Computed values

Q: What does HSE06 give for La2ScTiO6 (No. 14)?
A: The a-axis lattice constant is 5.644 angstrom, the b is 5.716 angstrom, the cell parameter along the c axis is 9.725 angstrom, the crystallographic density D_x is 6.026 g/cm3, the mean nearest-neighbor separation is 2.123 angstrom and the β angle of the conventional unit cell is 124.9 degrees.

Q: What does r2SCAN give for Sr2AgGa (P21/m)?
A: The a-axis lattice constant is 6.088 angstrom, the b is 4.742 angstrom and the cell parameter along the c axis is 9.060 angstrom.

Task: estimate the r2SCAN result for Sr4NiPt11Ga16 (I4mm).
Answer: a-axis lattice constant 8.610 angstrom and cell parameter along the c axis 16.31 angstrom

Q: What does r2SCAN give for Ti12ZnGa3 (No. 123)?
A: The a-axis lattice constant is 4.007 angstrom and the cell parameter along the c axis is 16.00 angstrom.

Task: estimate the r²SCAN+D3(BJ) result for a zinc atom occupying a tantalum lattice site (ZnTa) (14-fold site) in Ta2Se (No. 129) (substituted fraction x = 1/16).
Answer: a-axis lattice constant 3.347 angstrom, cell parameter along the c axis 9.968 angstrom, doped-site bond distance d_avg, averaged over the 14 nearest neighbours 3.015 angstrom and volume change per atom -0.397 %

Q: What does HSE06 give for Rb3RhCl6 (No. 164)?
A: The a-axis lattice constant is 7.207 angstrom, the cell parameter along the c axis is 8.020 angstrom, the crystallographic density D_x is 2.633 g/cm3, the mean nearest-neighbor separation is 2.632 angstrom and the average nearest-neighbor distance for chlorine atoms is 2.356 angstrom.

Q: What does r2SCAN give for Pt substituting for Pd in Y3PdAg2 (P-3m1) (1 in 6)?
A: The a-axis lattice constant is 5.056 angstrom, the cell parameter along the c axis is 6.214 angstrom, the doped-site bond distance d_avg, averaged over the 8 nearest neighbours is 3.054 angstrom and the volume change per atom is -0.157 %.

Q: What does PBEsol give for Ti4MnSe8 (I-4m2)?
A: The a-axis lattice constant is 7.330 angstrom and the cell parameter along the c axis is 10.37 angstrom.

Task: estimate the r2SCAN result for a bromine atom occupying a selenium lattice site (BrSe) (site 1 of 2) in Pd3AgSe6 (No. 146) (substituted fraction x = 1/24).
Answer: a-axis lattice constant 6.549 angstrom, cell parameter along the c axis 17.04 angstrom, doped-site bond distance d_avg, averaged over the 4 nearest neighbours 2.716 angstrom and volume change per atom 0.647 %

Task: estimate the PBEsol result for a slab cut parallel to the (100) plane of Sc3PdO (thickness ≈ 9 Å, indices referred to the ordered cell).
Answer: a-axis lattice constant 6.028 angstrom, b 8.769 angstrom, mean nearest-neighbor separation 2.266 angstrom and thickness t measured between outermost atomic centres 8.105 angstrom

Q: What does r2SCAN give for an antimony atom occupying a niobium lattice site (SbNb) in Rb2NbCl6 (No. 225) (substituted fraction x = 1/4)?
A: The a-axis lattice constant is 10.17 angstrom, the doped-site bond distance d_avg, averaged over the 6 nearest neighbours is 2.646 angstrom and the volume change per atom is 3.042 %.

Task: estimate the r2SCAN result for a cadmium atom occupying an indium lattice site (CdIn) in In2Ga4As3Sb3 (No. 157) (substituted fraction x = 1/6).
Answer: a-axis lattice constant 7.371 angstrom, cell parameter along the c axis 7.022 angstrom, doped-site bond distance d_avg, averaged over the 4 nearest neighbours 2.689 angstrom and volume change per atom -0.422 %

Task: estimate the HSE06 result for B3N2P (No. 21).
Answer: a-axis lattice constant 3.944 angstrom, b 11.78 angstrom and cell parameter along the c axis 3.946 angstrom

Task: estimate the r2SCAN result for a potassium atom occupying a barium lattice site (KBa) in BaCaCdAs2 (No. 36) (substituted fraction x = 1/6).
Answer: a-axis lattice constant 4.438 angstrom, b 17.92 angstrom, cell parameter along the c axis 7.154 angstrom, doped-site bond distance d_avg, averaged over the 5 nearest neighbours 3.397 angstrom and volume change per atom -0.133 %

Task: estimate the r2SCAN result for Mo3InS3 (No. 176).
Answer: a-axis lattice constant 8.717 angstrom and cell parameter along the c axis 4.433 angstrom

Q: What does r2SCAN give for a nickel atom occupying a platinum lattice site (Ni(Pt)) (site 1 of 2) in TiAl3-type VPt3 (substituted fraction x = 1/24) (remark: doubtful)?
A: The a-axis lattice constant is 3.857 angstrom, the cell parameter along the c axis is 7.845 angstrom, the doped-site bond distance d_avg, averaged over the 12 nearest neighbours is 2.701 angstrom and the volume change per atom is -0.907 %.

Q: What does r2SCAN give for MgZr3Pd12 (No. 123)?
A: The a-axis lattice constant is 3.990 angstrom and the cell parameter along the c axis is 15.89 angstrom.

Q: What does r2SCAN give for a selenium atom occupying a nitrogen lattice site (SeN) in cubic InN (substituted fraction x = 1/16)?
A: The a-axis lattice constant is 5.071 angstrom, the doped-site bond distance d_avg, averaged over the 4 nearest neighbours is 2.591 angstrom and the volume change per atom is 4.383 %.

Task: estimate the r2SCAN result for RuPd3Ge4 (No. 6).
Answer: a-axis lattice constant 5.803 angstrom, b 3.347 angstrom, cell parameter along the c axis 6.467 angstrom, crystallographic density D_x 9.398 g/cm3, mean nearest-neighbor separation 2.480 angstrom and β angle of the conventional unit cell 90.05 degrees

Q: What does r2SCAN give for substitutional sodium (NaAg) in hcp Ag (No. 194) (substituted fraction x = 1/36)?
A: The a-axis lattice constant is 2.906 angstrom, the cell parameter along the c axis is 4.772 angstrom, the doped-site bond distance d_avg, averaged over the 12 nearest neighbours is 2.937 angstrom and the volume change per atom is 0.561 %.

Q: What does r2SCAN give for a silicon atom occupying an antimony lattice site (SiSb) (next to 1 Ga and 3 In) in In3Ga2AlSb6 (No. 6) (substituted fraction x = 1/12)?
A: The a-axis lattice constant is 7.760 angstrom, the b is 4.412 angstrom, the cell parameter along the c axis is 10.96 angstrom, the doped-site bond distance d_avg, averaged over the 4 nearest neighbours is 2.555 angstrom and the volume change per atom is -2.152 %.

Task: estimate the r²SCAN+D3(BJ) result for a bromine atom occupying a selenium lattice site (BrSe) in TaW3S6Se2 (No. 25) (substituted fraction x = 1/4).
Answer: a-axis lattice constant 3.237 angstrom, b 12.54 angstrom, cell parameter along the c axis 5.600 angstrom, doped-site bond distance d_avg, averaged over the 3 nearest neighbours 2.601 angstrom and volume change per atom -0.084 %

Q: What does r2SCAN give for a zinc atom occupying an aluminum lattice site (ZnAl) in Hf6PtAl2 (No. 189) (substituted fraction x = 1/6)?
A: The a-axis lattice constant is 7.903 angstrom, the cell parameter along the c axis is 3.341 angstrom, the doped-site bond distance d_avg, averaged over the 9 nearest neighbours is 2.921 angstrom and the volume change per atom is -0.272 %.

Q: What does r2SCAN give for a phosphorus atom occupying a carbon lattice site (PC) (site 2 of 3) in Hf4Zr3C3N4 (No. 8) (substituted fraction x = 1/9)?
A: The a-axis lattice constant is 5.683 angstrom, the b is 3.279 angstrom, the cell parameter along the c axis is 18.81 angstrom, the doped-site bond distance d_avg, averaged over the 6 nearest neighbours is 2.476 angstrom and the volume change per atom is 2.034 %.

Task: estimate the PBEsol result for a manganese atom occupying a nickel lattice site (MnNi) (4-fold site) in CuCo3Ni2S8 (No. 160) (substituted fraction x = 1/4).
Answer: a-axis lattice constant 6.568 angstrom, cell parameter along the c axis 16.23 angstrom, doped-site bond distance d_avg, averaged over the 4 nearest neighbours 2.173 angstrom and volume change per atom 0.895 %

Task: estimate the r2SCAN result for AgCu2 (P-3m1).
Answer: a-axis lattice constant 2.712 angstrom, cell parameter along the c axis 6.414 angstrom, crystallographic density D_x 9.552 g/cm3, mean nearest-neighbor separation 2.566 angstrom and closest atom–atom distance 2.493 angstrom

Task: estimate the r2SCAN result for Ir7Ni (No. 225).
Answer: a-axis lattice constant 7.634 angstrom

Task: estimate the HSE06 result for AcLaTl2Se4 (No. 10).
Answer: a-axis lattice constant 7.774 angstrom, b 4.487 angstrom, cell parameter along the c axis 8.123 angstrom, crystallographic density D_x 6.743 g/cm3, mean nearest-neighbor separation 3.135 angstrom and β angle of the conventional unit cell 108.6 degrees

Task: estimate the r2SCAN result for a titanium atom occupying a vanadium lattice site (Ti(V)) in B2 VRu (No. 221) (substituted fraction x = 1/16).
Answer: a-axis lattice constant 2.991 angstrom, doped-site bond distance d_avg, averaged over the 8 nearest neighbours 2.597 angstrom and volume change per atom 0.473 %

Q: What does r2SCAN give for a gold atom occupying a manganese lattice site (AuMn) (site 2 of 3) in Mn3WO6 (No. 146) (substituted fraction x = 1/12)?
A: The a-axis lattice constant is 5.294 angstrom, the cell parameter along the c axis is 14.20 angstrom, the doped-site bond distance d_avg, averaged over the 6 nearest neighbours is 2.528 angstrom and the volume change per atom is 1.644 %.

Task: estimate the r2SCAN result for a phosphorus atom occupying a carbon lattice site (PC) in Zr4CN3 (No. 2) (substituted fraction x = 1/4).
Answer: a-axis lattice constant 3.297 angstrom, b 7.366 angstrom, cell parameter along the c axis 8.712 angstrom, doped-site bond distance d_avg, averaged over the 6 nearest neighbours 2.464 angstrom and volume change per atom 2.657 %

Q: What does r²SCAN+D3(BJ) give for I substituting for Se (site 4 of 7) in Hf4Se7Te (P3m1) (1 in 21)?
A: The a-axis lattice constant is 3.768 angstrom, the cell parameter along the c axis is 25.37 angstrom, the doped-site bond distance d_avg, averaged over the 3 nearest neighbours is 2.982 angstrom and the volume change per atom is 1.046 %.